CsPbIClBr (Pmmm, #47); GGA-PBE; hole eff. mass (directional harmonic avg.) 0.185 m_0
BaAl2HfO6 (P4/mmm), at 20 GPa; GGA-PBEsol (remark: doubtful); hole eff. mass (directional harmonic avg.) 1.926 m_0
SnGeBi4Te8, ultrathin sheet, in-plane εxx = εyy = +3.6%; GGA-PBEsol (remark: doubtful); hole eff. mass (directional harmonic avg.) 0.692 m_0
LuAlO3 (P63/mmc); GGA-PBEsol; hole eff. mass (directional harmonic avg.) 1.169 m_0
LaZrNO2 (Pmma); mBJ; hole eff. mass (directional harmonic avg.) 0.815 m_0
GeSiO4 (C222_1, #20), +2% strain applied along the [001] axis; GGA-PBE; hole eff. mass (directional harmonic avg.) 2.588 m_0
YScO3 (yttrium orthoscandate) (P3m1, #156); rSCAN; hole eff. mass (directional harmonic avg.) 0.956 m_0
Ga4Al2P3As3 (Cm), +2% uniaxial strain along [010]; GGA-PBE; hole eff. mass (directional harmonic avg.) 0.196 m_0; strain energy 3.032 meV atom⁻¹; stress along the uniaxial loading direction (positive for tension) 2.232 GPa
Y2InN3 (P-3m1); GGA-PBE; hole eff. mass (directional harmonic avg.) 0.463 m_0
Zn2CdGa2GeO8 (Cm, #8), -0.5% strain applied along the [010] axis; GGA-PBE (remark: doubtful); hole eff. mass (directional harmonic avg.) 2.331 m_0
W3MoS8 (Imm2), -3% biaxial strain in the (010) plane; GFN1-xTB (tight binding); hole eff. mass (directional harmonic avg.) 1.113 m_0
GaAlN2 (P3m1, #156), +2% strain applied along the [0001] axis; DFT-LDA; hole eff. mass (directional harmonic avg.) 0.596 m_0; strain energy 4.900 meV atom⁻¹; stress along the uniaxial loading direction (positive for tension) 7.364 GPa
SnGe2SiO8 (C2/m, #12), +1% equibiaxial strain in (001), other strain components zero; GGA-PBEsol; hole eff. mass (directional harmonic avg.) 1.386 m_0; strain energy 3.039 meV atom⁻¹; average in-plane stress (tensile positive) 5.507 GPa
PbZn4S5 (I-4m2, #119), using the CdZn4S5 cell parameters; GGA-PBEsol; hole eff. mass (directional harmonic avg.) 0.372 m_0
GeBi4Te7 (P-3m1, #164), +1.2% strain applied along the [11-20] axis; DFT-LDA; hole eff. mass (directional harmonic avg.) 0.068 m_0
MgZn5O6 (C222, #21), -3% strain applied along the [001] axis; r2SCAN+rVV10; hole eff. mass (directional harmonic avg.) 0.640 m_0
ScLuO3 (P3m1, #156); GGA-PBEsol (remark: doubtful); hole eff. mass (directional harmonic avg.) 0.774 m_0
CsKTeCl6 (F-43m, #216); WC; hole eff. mass (directional harmonic avg.) 2.396 m_0
KSrHfBiO6 (F-43m, #216); GGA-PBE (remark: doubtful); hole eff. mass (directional harmonic avg.) 1.382 m_0
In2Ge2O5 (P-3m1, #164); GGA-PBE (remark: doubtful: the gap is so narrow that the bands may be inverted); hole eff. mass (directional harmonic avg.) 1.214 m_0
InB7N8 (Amm2, #38); PBE+D3(BJ) (remark: doubtful); hole eff. mass (directional harmonic avg.) 1.054 m_0
Na2MgC2O6 (R-3, #148), at p = 2.5 GPa; GGA-PBE (remark: doubtful); hole eff. mass (directional harmonic avg.) 6.551 m_0
ZnPb2O3, ultrathin sheet; GGA-PBE (remark: doubtful); hole eff. mass (directional harmonic avg.) 0.795 m_0
InAl5N6 (R3, #146); GGA-PBE; hole eff. mass (directional harmonic avg.) 0.908 m_0